## wurtzite GaN (space group P63mc), As on N's site next to Mn on Ga's site, charge -1, spin 5/2, about C3v symmetry, nucleus: Ga with 4 N at 1.95 to 1.96 Å, 4.64 Å from the atom with the most spin
HSE06 results
remark: the isotropic part lacks core polarization
smallest-magnitude principal value of the ⁶⁹Ga hyperfine tensor: 16.3 MHz
intermediate-magnitude principal value of the ⁶⁹Ga hyperfine tensor: 16.3 MHz
principal value of A(⁶⁹Ga) with the greatest magnitude: 19.2 MHz

## wurtzite AlN, substitutional Ga impurity at the Al site neighboring a substitutional Li impurity at the Al site, charge -1, spin 1/2, about Cs symmetry, nucleus: Ga with 4 N at 1.92 to 1.97 Å, part of the defect, 1.93 Å from the atom with the most spin
HSE06 results
remark: the isotropic part lacks core polarization
smallest-magnitude principal value of the ⁶⁹Ga hyperfine tensor: -90.2 MHz
intermediate-magnitude principal value of the ⁶⁹Ga hyperfine tensor: -90.8 MHz
principal value of A(⁶⁹Ga) with the greatest magnitude: -92.0 MHz

## monoclinic Ga2O3, substitutional Si impurity at the Ga site neighboring a substitutional Zn impurity at the Ga site, charge +1, spin 1/2, on the Ga site with 4 O at a mean 1.84 Å and the Ga site with 4 O at a mean 1.84 Å, about C1 symmetry, nucleus: Ga with 4 O at 1.82 to 1.87 Å, 3.26 Å from the atom with the most spin
HSE06 results
remark: the isotropic part lacks core polarization
smallest-magnitude principal value of the ⁶⁹Ga hyperfine tensor: -26.1 MHz
intermediate-magnitude principal value of the ⁶⁹Ga hyperfine tensor: -27.3 MHz
principal value of A(⁶⁹Ga) with the greatest magnitude: -28.0 MHz

## zinc-blende GaP (space group F-43m), Si on Ga's site next to Si on Ga's site, charge +1, spin 1/2, about C2v symmetry, nucleus: Ga with 4 P at 2.35 to 2.39 Å, 3.78 Å from the atom with the most spin, mean of 4 alike
HSE06 results
remark: the isotropic part lacks core polarization
smallest-magnitude principal value of the ⁶⁹Ga hyperfine tensor: 14.0 MHz
intermediate-magnitude principal value of the ⁶⁹Ga hyperfine tensor: 15.7 MHz
principal value of A(⁶⁹Ga) with the greatest magnitude: 16.1 MHz

## low quartz (SiO2), substitutional Ga impurity at the Si site neighboring K in an interstitial position, charge +1, spin 1/2, about C1 symmetry, nucleus: Ga with 4 O at 1.75 to 1.93 Å, part of the defect, 1.93 Å from the atom with the most spin
HSE06 results
remark: HSE06, which gave the structure, may spread the hole too far; the isotropic part lacks core polarization
smallest-magnitude principal value of the ⁶⁹Ga hyperfine tensor: -75.3 MHz
intermediate-magnitude principal value of the ⁶⁹Ga hyperfine tensor: -77.2 MHz
principal value of A(⁶⁹Ga) with the greatest magnitude: -81.2 MHz